Q: What does transition-state theory on HSE06-D3(BJ)//r2SCAN+rVV10 give for the reaction C2H5O* + H2 → EtOH + H* at a full inhibitor layer of ethanol (bound by EtOH + OH* → C2H5O* + H2O; 4.7 per nm²) on a-Ta2O5 slab with 4.7 surface OH per nm² (1.27 nm² cell, gas at 10 Pa) (remark: r2SCAN+rVV10 missed its lab check on layers' densities and losses; one patch of a glass that a learned potential made; the slab has a lower form; with estimated vibrations)?
A: The E_a for desorption of the gaseous product (Arrhenius, 250 °C) is 0.62 eV and the log10 of the desorption rate constant of the gaseous product in s⁻¹ at 250 °C is 11.9.

Q: What does transition-state theory on HSE06-D3(BJ)//r2SCAN+rVV10 give for the reaction C4H9S* → C4H8 + S* + H* at a full inhibitor layer of butanethiol (bound by BuSH → C4H9S* + H*; 0.8 per nm²) on bare amorphous HfO2 (1.19 nm² cell) (remark: r2SCAN+rVV10 missed its lab check on layers' densities and losses; one patch of a glass that a learned potential made)?
A: The lg(r_net / s⁻¹) per site, competing pathways excluded, T = 150 °C is -16.7, the lg(r_net / s⁻¹) per site, competing pathways excluded, T = 250 °C is -10.9, the lg(r_net / s⁻¹) per site, competing pathways excluded, T = 350 °C is -7.0 and the lg(r_net / s⁻¹) per site, competing pathways excluded, T = 450 °C is -4.2.

Q: What does transition-state theory on optB88-vdW//r2SCAN+rVV10 give for tricarbonyl(trimethylenemethane)ruthenium adsorbed on a full inhibitor layer of butanoic acid (bound by nPrCOOH → C4H7O2* + ½ H2; 5.6 per nm²) on bare TiN(100) (1.78 nm² cell) (remark: not checked against measurements; its electronic state is in doubt; with estimated vibrations)?
A: The lg(k_des/s⁻¹), molecular desorption, T = 150 °C is 11.7 and the lg(k_des/s⁻¹), molecular desorption, T = 250 °C is 12.8.

Task: estimate the transition-state theory on optB88-vdW//r2SCAN+rVV10 result for the reaction HfCl4 → HfCl3* + Cl* at a full inhibitor layer of imidazole (bound by imidazole → C3H3N2* + ½ H2; 6.1 per nm²) on W(110) (clean surface) (1.48 nm² cell, gas at 10 Pa) (remark: not checked against measurements; the inhibitors move aside, over an unknown barrier; the product can fall back, so it assumes a further step that takes 1 s; with estimated vibrations).
Answer: lg(r_net / s⁻¹) per site, competing pathways excluded, T = 150 °C -21.9, lg(r_net / s⁻¹) per site, competing pathways excluded, T = 250 °C -20.4 and lg(r_net / s⁻¹) per site, competing pathways excluded, T = 350 °C -19.3

Q: What does optB88-vdW//r2SCAN+rVV10 give for the reaction [C5H14NSi]* + Ru(acac)3 → acac* + [C5H14NSi]Ru(acac)2* (Ru(acac)3 = tris(acetylacetonato)ruthenium) at a full inhibitor layer of (dimethylamino)trimethylsilane (bound by SiMe3(NMe2) → SiC5H14N* + ½ H2; 1.9 per nm²) on Ru(0001) (clean surface) (1.57 nm² cell) (remark: not checked against measurements; from a constrained structure, not a true saddle)?
A: The transition-state energy relative to the separated reactants is 2.66 eV and the transition-state energy relative to the adsorbed state is 3.87 eV.

Task: estimate the transition-state theory on r2SCAN+rVV10 result for the reaction Ru(PhEt)(Et-chd) → Ru(PhEt)* + Et-chd (Ru(PhEt)(Et-chd) = (1-ethyl-1,4-cyclohexadiene)(ethylbenzene)ruthenium) on bare amorphous Al2O3 (1.11 nm² cell, gas at 10 Pa) (remark: this method missed its lab check on sticking probabilities; a higher saddle may lie on the way; a lower path may exist; crowded by its periodic images; one patch of a glass that a learned potential made; the saddle may be that of another motion).
Answer: log10 of the rate constant of the reverse reaction in s⁻¹ at 250 °C 5.3 and log10 of the reaction probability at 250 °C -5.6

Task: estimate the r2SCAN+rVV10 result for the reaction O-H* + Mo(NtBu)2(NMe2)2 → O-Mo(NtBu)(NHtBu)(NMe2)2* (Mo(NtBu)2(NMe2)2 = bis(tert-butylimido)bis(dimethylamido)molybdenum) on disordered RuO2 adlayer on Ru(0001) with surface OH coverage of 3.8 per nm² (model of native RuOx on Ru) (1.57 nm² cell) (remark: one patch of a glass that a learned potential made).
Answer: length of the new H-N bond in the product 1.02 Å and length of the new Mo-O bond in the product 2.13 Å

Q: What does transition-state theory on r2SCAN+rVV10 give for the reaction Ru(EtCp)(dmpd) → C14H19Ru* + H* (by C-H scission; Ru(EtCp)(dmpd) = (2,4-dimethylpentadienyl)(ethylcyclopentadienyl)ruthenium) on bare C54-TiSi2(001) (1.57 nm² cell, gas at 10 Pa) (remark: this method missed its lab check on sticking probabilities; a higher saddle may lie on the way; the adsorbed molecule has a nearly broken bond; the slab has a lower form; with estimated vibrations)?
A: The E_a(from adsorbed state, 250 °C) in the Arrhenius rate law is 0.82 eV, the log10 A (s⁻¹), reaction from the adsorbed state, 250 °C is 13.4 and the log10 of the forward rate constant from the adsorbed state (s⁻¹) at 250 °C is 5.5.